DFT-r2SCAN run on Ba3ZrIr2O9 (P63/mmc) finished: formation enthalpy = -2.4 eV per atom
r2SCAN+U run on Ti5Mn3Ca3Sr5O24 (P1) finished: effective mass of electrons = 0.56 mₑ
DFT-r2SCAN run on SnAg3La4 (I4/mmm) finished: ρλ figure of merit along the worst transport axis = 24.7 ×10⁻¹⁶ Ω m², degree of transport spin polarisation = 10 %
DFT-r2SCAN run on MgH2F6 (C2/c) finished: valence-band separation Ev1 − Ev2 = 0.00 eV
DFT-r2SCAN run on Al3RuHf (Pm-3m) finished: DOS at EF with SOC = 0.38 per eV per atom, binding energy per atom relative to free atoms (SOC included) = 5.15 eV per atom
r2SCAN+rVV10 shifted to the HSE06 gap run on SrHI2 (C2/m) finished: photon energy hν at the 1 per micron onset of direct absorption = 5.39 eV, calculated absorption onset relative to the band gap = 0.55 eV, photon energy hν at the 10 per micron onset of direct absorption = 5.63 eV, α_direct at λ = 589 nm = 0.00 per μm, photovoltaic efficiency limit of a 0.5 μm film from direct optical transitions = 0.0 %
r2SCAN with spin–orbit coupling run on KBa4Ti5O14F (P4/mmm) finished: spin splitting of the valence band = 0.00 meV, k-linear spin-splitting coefficient of the valence band = 0.00 eV Å, conduction band spin-splitting energy = 0.00 meV, spin-splitting coefficient α for conduction electrons = 0.00 eV Å
DFT-r2SCAN run on MnY2Li3S6 (P-1) finished: effective mass of electrons = 1.40 mₑ